EAM (force field) gives tetragonal Al4CuTi (space group No. 123) (remark: doubtful: it relaxed to a cell whose proportions differ from the given one's by over 8%) a lowest optical phonon at the zone centre (negative if imaginary) of 83.39 cm⁻¹. DFT (r2SCAN) predicts that orthorhombic GaIn2Sb3 (space group No. 36) has a lowest optical phonon at the zone centre (negative if imaginary) of 31.74 cm⁻¹, a mean lattice thermal conductivity at 300 K of 9.500 W/(m K) and a mean lattice thermal conductivity at 300 K with a single isotope of each element of 9.558 W/(m K). hybrid DFT (HSE06) gives tetragonal AgAuSn2 (space group No. 123) (keeping the AgInSn2 lattice) a lowest optical phonon at the zone centre (negative if imaginary) of -27.51 cm⁻¹. PET-OMat-S (machine-learned potential) predicts that orthorhombic Cu2Pt (space group No. 63) has a lowest optical phonon at the zone centre (negative if imaginary) of 94.70 cm⁻¹. MACE-MPA-0 (machine-learned potential) gives cubic CuGaHfPd (space group No. 216) a lowest optical phonon at the zone centre (negative if imaginary) of 107.0 cm⁻¹. PET-OMat-S (machine-learned potential) predicts that TaMoVCrC2 (space group P4mm) has a lowest optical phonon at the zone centre (negative if imaginary) of 139.3 cm⁻¹. PET-OMat-S (machine-learned potential) gives rhombohedral CaGaLiNi (space group No. 160) a lowest optical phonon at the zone centre (negative if imaginary) of 122.7 cm⁻¹. PET-OMat-S (machine-learned potential) predicts that Hg2PtCu3 (space group P-3m1) has a lowest optical phonon at the zone centre (negative if imaginary) of 59.18 cm⁻¹. DFT (PBEsol) predicts that tetragonal HfMgN2 (space group No. 141) has a lowest optical phonon at the zone centre (negative if imaginary) of 133.9 cm⁻¹, a mean lattice thermal conductivity at 300 K of 18.12 W/(m K), a lattice thermal conductivity across the c axis at 300 K of 19.05 W/(m K), a lattice thermal conductivity along the c axis at 300 K of 16.25 W/(m K) and a mean lattice thermal conductivity at 300 K with a single isotope of each element of 18.47 W/(m K). DFT (r2SCAN) predicts that CdZn3SiO6 (space group R3m) has a lowest optical phonon at the zone centre (negative if imaginary) of 33.44 cm⁻¹. PET-OMat-S (machine-learned potential) gives rhombohedral Ga3O7V (space group No. 160) a lowest optical phonon at the zone centre (negative if imaginary) of 30.95 cm⁻¹. hybrid DFT (HSE06) gives tetragonal LuMgNO (space group No. 123) a lowest optical phonon at the zone centre (negative if imaginary) of 101.5 cm⁻¹.